First-principles data

InAlPAs [Cc, no. 9] by rev-vdW-DF2 -> V/N 24.8 Å³/atom